First-principles data

crystal; case; functional; remark; result
P6₃mc phase of GaN with 2.08% of its gallium atoms replaced by germanium (9.2×10²⁰ cm⁻³); non-SOC calculation, ordered array of neutral impurities, host at its undoped r2SCAN lattice constants; LAK on r2SCAN geometries; the same calculation in HSE06 missed its lab check; "Fermi level above the valence band edge 3.781 eV; rise of the absorption edge 1.237 eV; optical effective mass of the electrons 0.421 m_e; unscreened plasma energy 1.73 eV"
Ge (Fd-3m) with Bi on 1.56% of the Ge sites (6.8×10²⁰ cm⁻³); periodic array of neutral dopants, at the undoped r2SCAN lattice, no spin-orbit coupling, conduction band edge taken at L; r²SCAN; "the same calculation in HSE06 missed its lab check; the sampled k-points may miss some valleys"; "Fermi level above the valence band edge 0.817 eV; rise of the absorption edge 0.463 eV; optical effective mass of the electrons 0.172 m_e; unscreened plasma energy 2.34 eV"
P6₃mc phase of ZnO with 1.39% of its zinc atoms replaced by silicon (5.9×10²⁰ cm⁻³); non-SOC calculation, ordered array of neutral impurities, host at its undoped r2SCAN lattice constants; TASK on r2SCAN geometries; the same calculation in HSE06 missed its lab check; "Fermi level above the valence band edge 3.121 eV; rise of the absorption edge 1.197 eV; optical effective mass of the electrons 0.461 m_e; unscreened plasma energy 1.88 eV"
P6₃mc phase of ZnO with 1.39% of its zinc atoms replaced by hafnium (5.9×10²⁰ cm⁻³); non-SOC calculation, ordered array of neutral impurities, host at its undoped r2SCAN lattice constants; TASK on r2SCAN geometries; the same calculation in HSE06 missed its lab check; "Fermi level above the valence band edge 3.139 eV; rise of the absorption edge 1.214 eV; optical effective mass of the electrons 0.462 m_e; unscreened plasma energy 1.87 eV"
4H-SiC (P63mc) with As on 1.56% of the Si sites (7.6×10²⁰ cm⁻³); periodic array of neutral dopants, site beside 4 C (quasi-cubic), at the undoped r2SCAN lattice, site symmetry 3m, no spin-orbit coupling; LAK on r2SCAN geometries; "the same calculation in HSE06 missed its lab check; another form is close in energy, and other methods may prefer it"; "Fermi level above the valence band edge 3.233 eV; optical effective mass of the electrons 0.461 m_e; unscreened plasma energy 1.50 eV"
InGaZnO4 (R3m) with Zr on 11.1% of the Ga sites (1.4×10²¹ cm⁻³); crystal with Ga and Zn in separate layers, periodic array of neutral dopants, at the undoped r2SCAN lattice, no spin-orbit coupling; TASK on r2SCAN geometries; the same calculation in HSE06 missed its lab check; "Fermi level above the valence band edge 3.967 eV; rise of the absorption edge 1.312 eV; optical effective mass of the electrons 0.482 m_e; unscreened plasma energy 1.98 eV"
β-Ga2O3 (C2/m) with Ce on 2.5% of the Ga sites (9.5×10²⁰ cm⁻³); periodic array of neutral dopants, site beside 6 O, at the undoped r2SCAN lattice, no spin-orbit coupling; r²SCAN; "the same calculation in HSE06 missed its lab check; dopant states pin the Fermi level, so the carrier count is an estimate"; "Fermi level above the valence band edge 3.591 eV; rise of the absorption edge 0.629 eV; optical effective mass of the electrons 0.347 m_e; unscreened plasma energy 1.07 eV"
SiGe (F-43m) with P on 3.12% of the Si sites (7.3×10²⁰ cm⁻³); ordered alloy, periodic array of neutral dopants, at the undoped r2SCAN lattice, no spin-orbit coupling; r²SCAN; the same calculation in HSE06 missed its lab check; "Fermi level above the valence band edge 0.979 eV; optical effective mass of the electrons 0.394 m_e; unscreened plasma energy 1.60 eV"